DFT results

RbBa₂Cr₂F₁₁ (space group I4/mmm, No. 139); HSE; maximum magnitude of the atomic-sphere moment μ(Cr): 2.41 Bohr magnetons
PbCu₂(SeO₃)₃ (space group P-1, No. 2); HSE; maximum magnitude of the atomic-sphere moment μ(Cu): 0.76 Bohr magnetons
CsLaCoO4 (space group P21/m); HSE; maximum magnitude of the atomic-sphere moment μ(Co): 3.02 Bohr magnetons; maximum magnitude of the atomic-sphere moment μ(O): 0.42 Bohr magnetons
CaCuGeO₄·H₂O (space group P2₁/c, No. 14); HSE; maximum magnitude of the atomic-sphere moment μ(Cu): 0.73 Bohr magnetons